First-principles data

At the DD-RSH-CAM level, Ag$_{2}$InGaGeO$_{6}$ (C2, no. 5) shows a calculated band gap of 3.3 eV.

At the rev-vdW-DF2 level, Sb$_{4}$SSe$_{3}$Te$_{2}$ (R3m, no. 160) (biaxially strained by -2% in the (0001) plane) shows a calculated band gap of 0.3 eV.

At the HSE06+D3 level, POI$_{3}$ (Pmn2$_{1}$, no. 31) (remark: doubtful: the cell may not be fully relaxed) shows a calculated band gap of 3.2 eV.

At the HSE06 hybrid DFT level, NbSn$_{2}$S$_{5}$Se (P3m1, no. 156) shows a calculated band gap of 0.0 eV.